We ran PET-OMat-S (machine-learned potential) on WGaInO$_6$ (P$\bar{4}$2$_1$m) and found that its volume is 11.9 Å³ per atom.
We ran TM on CoZr$_2$Ge (P2$_1$/m) and found that its computed band gap is 0.00 eV.
When InMo$_5$V$_6$ (Immm) is calculated with r2SCAN+rVV10, the density of states N(E) averaged over approximately E$_F$ ± 0.4 eV is 0.760 states/eV per atom.
We ran PBEsol on the (010) surface plane of Ni$_2$ZrMg (Amm2) (d$_{slab}$ = 8.4 Å) and found that its E$_{vac}$ − E$_F$ is 3.83 eV.
We ran PET-OMat-S (machine-learned potential) on Ga$_3$Sr$_2$ (Fdd2) and found that its volume is 26.8 Å³ per atom.
We ran PBEsol on SnGe2Si4C3 (Cm) and found that its heat of formation is 0.26 eV/atom.
We ran r2SCAN on the (11-20) surface of BaNbRhO6 (P312) (7.9 Å film) and found that its IP is 5.91 eV.
We ran HSE06 on a Ga$_{\mathrm{Zn}}$ center (site 2 of 2) in Zn$_6$Au$_6$Ca (C2/m) (substituted fraction x = 1/12) and found that its density of states N(E) averaged over approximately E$_F$ ± 0.4 eV is 0.246 states/eV per atom.
We ran r2SCAN on the (010) surface plane of Zn$_2$HgTe$_3$ (Imm2) (d$_{slab}$ = 19.7 Å) and found that its CBM depth below vacuum is 3.98 eV.
When CdZnPdK$_2$Cl$_8$ (Cm) is calculated with rev-vdW-DF2 (remark: doubtful), the average electron effective mass is 2.81 m_0.
We ran PET-MAD-S 1.6 (machine-learned potential) on Mo$_4$W$_3$Nb$_2$ (P$\bar{3}$m1) and found that its volume is 16.2 Å³ per atom.
We ran r2SCAN+rVV10 on a sheet of Cu2MoSe4 (I-42m) (1 layer) and found that its heat of formation is -0.30 eV/atom.
We ran rev-vdW-DF2 on a Pd$_{\mathrm{Rh}}$ center in Sn$_2$Rh (I4/mcm) (substituted fraction x = 1/8) (remark: doubtful: it includes the strain energy of another functional's geometry) and found that its substitution energy is 0.08 eV.
When the (110) surface of SrWO4 (Cmc21) (11.2 Å film) is calculated with HSE06, the computed smallest valence-to-conduction band gap at the same k-point is 4.759 eV.
We ran HSE06 on a (0001) film of Fe (about 8 Å thick, with In for the outermost Fe) and found that its computed band gap is 0.00 eV.
When a Mg$_{\mathrm{Al}}^{0}$ center in AlMg$_3$B$_8$ (P6/mmm) (48-site supercell) is calculated with mBEEF, the density of states N(E) averaged over approximately E$_F$ ± 0.4 eV is 0.179 states/eV per atom.
We ran HSE12s on the (100) surface plane of Cd$_5$STe$_4$ (I$\bar{4}$m2) (d$_{slab}$ = 6.8 Å) and found that its CBM depth below vacuum is 3.78 eV.
We ran r2SCAN+SOC on the (110) surface plane of Nb$_{10}$Ta (C2/m) (d$_{slab}$ = 9.6 Å) and found that its E$_{vac}$ − E$_F$ is 3.50 eV.
We ran HSE06 on an Al$_{\mathrm{Ni}}$ center (site 2 of 5) in Ni$_8$PtCoMn$_2$ (P2/m) (dopant: Al, 12.5%) and found that its density of states N(E) averaged over approximately E$_F$ ± 0.4 eV is 0.245 states/eV per atom, its electron spin polarization in an energy window around E$_F$ is -21.99 %, its net spin magnetization integrated over the cell is 15.63 μ_B and its largest local spin magnetic moment μ$_{spin}$ is 4.015 μ_B.
When a V$_{\mathrm{F}}^{0}$ center (site 1 of 3) in a sheet of In$_3$SeF$_7$ (33-site supercell) is calculated with HSE06, the computed largest energy gap near the Fermi level is 3.748 eV and the largest local spin magnetic moment μ$_{spin}$ is 0.110 μ_B.
When a Pb$_{\mathrm{i}}^{0}$ center in Pb$_3$SSe$_2$ (P$\bar{1}$) (24-site supercell) is calculated with r2SCAN, the computed largest energy gap near the Fermi level is 0.202 eV and the computed E$_{LUMO}$ − E$_{HOMO}$ is 0.202 eV.
We ran BLYP on TiTaNbIr (F-43m) (remark: doubtful: it includes the strain energy of another functional's geometry) and found that its heat of formation is -0.47 eV/atom.
When the (0001) surface of V3C2 (R-3c) (6.8 Å film) is calculated with PBEsol, the E$_{vac}$ − E$_F$ is 5.25 eV.
Experimentally, ZnGeAs2 (I-42d) has a = 5.67, c = 11.14 Å (chalcopyrite). We ran r2SCAN on chalcopyrite zinc germanium diarsenide and found that its unit-cell edge length a is 5.680 angstrom and its c lattice constant is 11.18 angstrom.